Q: What does r2SCAN+rVV10//rev-vdW-DF2 give for the dissociation step *CH$_2$CCHC → *CH$_2$C + *CHC on C/Ir(111) with 3.9 C atoms per nm² already on the surface (1.03 nm² surface supercell) (remark: not checked against measurements; the layer rearranges into a higher form than its reference, and a lower one may exist; the search may have missed a lower arrangement of the layer)?
A: The ΔE$_{rxn}$ (species adsorbed separately) is 0.54 eV.

Q: What does optB88-vdW//rev-vdW-DF2 give for the reaction Ti(CH3CH(CH3)O)4* → Ti(CH3CH(CH3)O)3* + CH3CH(CH3)O* on Si/Ti-terminated C54-TiSi2(131) (axes a < b < c) (remark: this method puts whole depositions too far uphill)?
A: The ΔE$_{rxn}$ (species adsorbed separately) is -1.36 eV.

Q: What does HSE06-D3(BJ)//r2SCAN+rVV10 with a CCSD(T) cluster correction give for the reaction N-SiH2(NHtBu)* + H → N-SiH(NHtBu)* + H2 (hydrogen abstraction by a radical; following N-H* + SiH2(NHtBu)2 → N-SiH2(NHtBu)* + tBuNH2; the grafted Si is bonded to one NH of the surface) on β-Si$_3$N$_4$(0001) (NH$_2$: 6.0/nm², NH: 6.0/nm²) (1.50 nm² surface cell) (remark: not checked against measurements)?
A: The reaction energy with reactants and products at infinite separation is -0.50 eV, the energy of reaction with all products still adsorbed, relative to the isolated reactants is -0.55 eV and the ΔE for desorption of the volatile product is 0.05 eV.

Task: estimate the r2SCAN on r2SCAN+rVV10 geometries result for the reaction Ti-O + H2 → Ti-H + H-O of one molecule with one Ti-O bond in SrTiO$_3$ with an amorphous structure (for one 1.74 Å bond taken as typical, with O (coordinated to 1 Ti and 3 Sr, at 111°, 127° and 142° to the bond) displaced from the attacked Ti (5-fold coordinated by O)) (remark: the same calculation in r2SCAN+rVV10 missed its lab check on reaction energies; a learned potential made the glass; other bonds change too; the search is unsure in glasses with a metal; reducing the cations instead may be far more favourable; the attacked bond doesn't fully break).
Answer: overall reaction energy from the free gas molecule and guest-free glass to the product (negative if downhill) 0.86 eV

Task: estimate the RPBE//rev-vdW-DF2 result for the reaction Ni(iPr-amd)2* → Ni(CH3CH(CH3)NC(CH3)NC(CH3)CH3)(iPr-amd)* + H* on Al-terminated Ni2Al3(10-11) (iPr-amd: N,N'-diisopropylacetamidinate) (remark: this method puts whole depositions too far uphill).
Answer: ΔE$_{rxn}$ (species adsorbed separately) -0.10 eV

Q: What does RPBE//rev-vdW-DF2 give for the dissociation of adsorbed SiHCl$_3$ into adsorbed SiHCl$_2$ and adsorbed Cl on the Si-terminated (011) surface of PtSi (b < a < c setting) precovered with 15.8 Si per nm² (1.58 nm² surface supercell) (remark: not checked against measurements; the surface itself rearranges; the layer rearranges into a lower form than its reference; the layer rearranges into a higher form than its reference, and a lower one may exist; the search may have missed a lower arrangement of the layer)?
A: The ΔE$_{rxn}$ (species adsorbed separately) is -1.09 eV.

Task: estimate the optB88-vdW//rev-vdW-DF2 result for AlH$_3$(N(CH$_3$)$_3$)* → AlH$_2$(N(CH$_3$)$_3$)* + H* on Al/Ru-terminated RuAl(110) (remark: this method puts whole depositions too far uphill).
Answer: ΔE$_{rxn}$ (species adsorbed separately) -0.22 eV

Task: estimate the RPBE//rev-vdW-DF2 result for scission of surface-bound Si$_3$H$_8$ into surface-bound SiH$_3$SiH$_2$ and SiH$_3$ on the Si/Ti termination of Ti$_5$Si$_3$(0001) (remark: not checked against measurements; the program warned about an electronic state).
Answer: ΔE$_{rxn}$ (species adsorbed separately) -1.73 eV

Q: What does r2SCAN+rVV10//rev-vdW-DF2 give for the elementary step H$_2$* → 2H* on Mo(110) with an I precoverage of 6.2 × 10¹⁴ atoms/cm² (1.12 nm² surface supercell) (remark: not checked against measurements)?
A: The ΔE$_{rxn}$ (species adsorbed separately) is -1.19 eV.

Q: What does rev-vdW-DF2 give for the loss of one H atom from adsorbed CHCHCCHCH$_2$CHC to the Pt(111) surface, leaving CCHCH$_2$CHCCHC* and H* (remark: not checked against measurements)?
A: The ΔE$_{rxn}$ (species adsorbed separately) is 0.22 eV.

Task: estimate the RPBE//rev-vdW-DF2 result for the decomposition of adsorbed Si$_3$H$_8$ to adsorbed SiH$_3$SiH$_2$SiH$_2$ and adsorbed H on silicon-terminated NbSi$_2$(10$\bar{1}$2) with 13.7 preadsorbed silicon atoms per square nanometer (1.53 nm² surface supercell) (remark: not checked against measurements; the layer has a lower arrangement that the search missed).
Answer: ΔE$_{rxn}$ (species adsorbed separately) -0.92 eV

Q: What does r2SCAN+rVV10 give for the reaction O-H* + MoCl5 → O-MoCl4* + HCl (first ligand exchange) on hydroxylated ($\bar{1}$11) surface of monoclinic HfO$_2$, bearing 2.3 terminal and 2.3 bridging OH groups per square nanometre (surface cell area 1.31 nm²) (remark: not checked against measurements)?
A: The energy of the separated products relative to the separated reactants is -2.28 eV, the E(adsorbed products) − E(separated reactants), before desorption is -2.92 eV and the energy cost of desorbing the gaseous product from the surface is 0.64 eV.

Task: estimate the rev-vdW-DF2 result for the reaction SiCl2I* → SiCl2* + I* on Si-terminated Mo5Si3(110) (remark: not checked against measurements).
Answer: ΔE$_{rxn}$ (species adsorbed separately) -1.15 eV

Q: What does rev-vdW-DF2//r2SCAN+rVV10 give for the etch step (*Si)SiI3 + HI(g) → *SiH + SiI4(g) (HI breaking the last Si-Si back bond; once the site has reacted with 2 HI) on H/Si(111) at a coverage of one H on every top-layer Si atom (1.15 nm² supercell) (remark: not checked against measurements; may include the relief of strain in an etched pit; other bonds change too)?
A: The reaction energy ΔE$_r$ (free reactants to adsorbed products, desorption excluded) is -0.91 eV.

Task: estimate the HSE06-D3(BJ)//r2SCAN+rVV10 result for the ligand transfer F* + Hacac → acac* + HF, which hands acac to a top Al atom (originally bonded to 5 F) on amorphous-state AlF$_3$ (surface unit cell of 1.39 nm²) (remark: not checked against measurements; one site of one small amorphous model; the product has a lower form).
Answer: ΔE (separated reactants → separated products) 0.54 eV and desorption energy of the gaseous reaction product 1.64 eV

Task: estimate the optB88-vdW//rev-vdW-DF2 result for the bond-breaking step CH$_3$CHCH$_2$N(CH$_3$)CH$_3$* → CH$_3$CHCH$_2$* + N(CH$_3$)$_2$* on the Al/Cu-terminated (101) slab of θ-CuAl$_2$ (remark: not checked against measurements).
Answer: ΔE$_{rxn}$ (species adsorbed separately) -0.20 eV

Q: What does r2SCAN on r2SCAN+rVV10 geometries give for the reaction Ca-O + NH3 → Ca-NH2 + H-O of one molecule with one Ca-O bond in CaMgSi$_2$O$_6$ with an amorphous structure (calcium–oxygen bond of 2.36 Å taken as representative, attacked calcium with 6 O neighbours, leaving oxygen bonded to 1 Si, 1 Mg and 1 Ca at 104° and 129° to the bond) (remark: the same calculation in r2SCAN+rVV10 missed its lab check on reaction energies; a learned potential made the glass; other bonds change too; the search is unsure in glasses with a metal; the attacked bond doesn't fully break)?
A: The overall reaction energy from the free gas molecule and guest-free glass to the product (negative if downhill) is 2.02 eV.

Task: estimate the r2SCAN+rVV10//rev-vdW-DF2 result for the reaction HfCp2NCl* → HfCp2N* + Cl* on Hf/N-terminated HfN(100) (remark: this method puts whole depositions too far uphill; an adsorbate's ring lies on the surface, and has nearly left its metal).
Answer: ΔE$_{rxn}$ (species adsorbed separately) -0.73 eV

Q: What does optB88-vdW//rev-vdW-DF2 give for the reaction AlH2(dmap)* → AlH(dmap)* + H* on Ni(111) (dmap: 1-dimethylamino-2-propoxide) (remark: this method puts whole depositions too far uphill)?
A: The ΔE$_{rxn}$ (species adsorbed separately) is 0.46 eV.

Q: What does rev-vdW-DF2 on r2SCAN+rVV10 geometries give for the reaction Zr-O + HBr → Zr-Br + H-O of one molecule with one Zr-O bond in Zr$_2$Al$_2$O$_7$ with an amorphous structure (one 2.15 Å bond, chosen for its low-lying saddle point, between the attacked Zr (bonded to 7 O) and the leaving O (bonded to 2 Al and 1 Zr, at 103° and 129° to the bond)) (remark: the same calculation in r2SCAN+rVV10 missed its lab check on reaction energies; a learned potential made the glass; other bonds change too; the search is unsure in glasses with a metal; the molecule splits at another bond first; the attacked bond doesn't fully break)?
A: The overall reaction energy from the free gas molecule and guest-free glass to the product (negative if downhill) is 0.70 eV.

Task: estimate the optB88-vdW//rev-vdW-DF2 result for the reaction Si2H6* → 2 SiH3* on Ni/Si-terminated NiSi(010) (axes b < a < c) (remark: not checked against measurements; an adsorbate has partly split; a pose with a barely broken bond is lower).
Answer: ΔE$_{rxn}$ (species adsorbed separately) -0.35 eV

Q: What does optB88-vdW//rev-vdW-DF2 give for Si$_3$H$_8$(a) → SiH$_3$SiHSiH$_3$(a) + H(a) on Si-terminated TaSi$_2$(10$\bar{1}$2) predosed to a coverage of 6.5 I atoms/nm² (1.53 nm² surface supercell) (remark: not checked against measurements; the surface itself rearranges; an adsorbed state may be short-lived; it may split as it lands; the layer rearranges into a higher form than its reference, and a lower one may exist; an adsorbate has partly split; the search may have missed a lower arrangement of the layer)?
A: The ΔE$_{rxn}$ (species adsorbed separately) is 1.16 eV.

Q: What does r2SCAN on r2SCAN+rVV10 geometries give for the reaction Si-O + H2S → Si-SH + H-O of one molecule with one Si-O bond in Si$_2$N$_2$O with an amorphous structure (representative scissile bond of 1.64 Å, attacked Si center bearing 1 O and 3 N, departing O 2-fold coordinated by Si with a bond angle of 114°) (remark: the same calculation in r2SCAN+rVV10 missed its lab check on reaction energies; a learned potential made the glass; other bonds change too; the attacked bond doesn't fully break)?
A: The overall reaction energy from the free gas molecule and guest-free glass to the product (negative if downhill) is 3.13 eV.

Q: What does optB88-vdW//rev-vdW-DF2 give for the reaction AlCpI* → AlI* + (Cp)* on Al-terminated NiAl(100) (remark: this method puts whole depositions too far uphill; an adsorbate's ring lies on the surface, and has nearly left its metal)?
A: The ΔE$_{rxn}$ (species adsorbed separately) is -0.73 eV.

Q: What does r2SCAN+rVV10 give for the reaction Al(CH3)2* → AlCH3* + CH3* (decomposition of an adsorbed fragment; the group's CH3 moves to a surface Al atom that is bonded to its site, and its Al atom bonds to a surface As atom that is two bonds from its site) at two bonded surface atoms (Al-CH3 and As-Al(CH3)2) on otherwise adsorbate-free AlAs(110) surface (surface cell area 1.36 nm²) (remark: not checked against measurements; the surface rearranged as it relaxed)?
A: The net energy change on reaction, ΔE is -0.07 eV and the reaction energy to the product, at the best site found is -0.15 eV.

Q: What does r2SCAN on r2SCAN+rVV10 geometries give for the reaction Zn-O + HBr → Zn-Br + H-O of one molecule with one Zn-O bond in InGaZnO$_4$ with an amorphous structure (one 1.92 Å bond, chosen for its low-lying saddle point, between the attacked Zn (bonded to 4 O) and the leaving O (bonded to 2 Ga and 1 Zn, at 122° and 123° to the bond)) (remark: the same calculation in r2SCAN+rVV10 missed its lab check on reaction energies; a learned potential made the glass; other bonds change too; the search is unsure in glasses with a metal; the molecule falls apart with no barrier; the attacked bond doesn't fully break; includes a lasting rearrangement of the glass)?
A: The overall reaction energy from the free gas molecule and guest-free glass to the product (negative if downhill) is 0.07 eV.

Q: What does r2SCAN+rVV10//rev-vdW-DF2 give for the loss of one O atom from adsorbed PFO to the Co(0001) surface, leaving PF* and O* (remark: not checked against measurements)?
A: The ΔE$_{rxn}$ (species adsorbed separately) is -0.05 eV.

Q: What does rev-vdW-DF2 give for CNH* → CN* + H* on Si-terminated HfSi(210) (b < c < a) (remark: not checked against measurements)?
A: The ΔE$_{rxn}$ (species adsorbed separately) is -0.01 eV.

Q: What does HSE06-D3(BJ)//r2SCAN+rVV10 give for the etch step *AsH + HBr(g) → Br (on 1 Ga) + *AsH-H (HBr splitting its H-Br bond; once the site has reacted with 1 HBr) on bare GaAs(110) slab (1.35 nm² supercell) (remark: not checked against measurements)?
A: The product energy relative to the separated reactants is -0.68 eV.

Task: estimate the HSE06-D3(BJ)//r2SCAN+rVV10 result for the reaction N2H4(g) → NH2* + NH2* (dissociative adsorption; NH2 goes to the Al adatom and NH2 to the Al rest atom) at an adatom and the nearest rest atom (bare Al and bare Al) on AlN (0001) surface, 2×2, Al adatoms, otherwise adsorbate-free (surface cell area 1.00 nm²) (remark: not checked against measurements).
Answer: reaction energy from separated reactants to product -4.97 eV

Task: estimate the optB88-vdW//rev-vdW-DF2 result for the surface reaction Ni(CH$_2$CHCH$_2$)$_2$* → Ni(CH$_2$CHCH$_2$)(CH$_2$CCH$_2$)* + H* on the Ni-terminated δ-Ni$_2$Si(100) surface (axes b < a < c) (remark: this method puts whole depositions too far uphill).
Answer: ΔE$_{rxn}$ (species adsorbed separately) 0.41 eV

Q: What does optB88-vdW//rev-vdW-DF2 give for the reaction Sc(N(CH3)2)3* → Sc(N(CH3)2)2* + N(CH3)2* on Sc/Si-terminated ScSi(010) (axes c < a < b) (remark: this method puts whole depositions too far uphill)?
A: The ΔE$_{rxn}$ (species adsorbed separately) is 0.81 eV.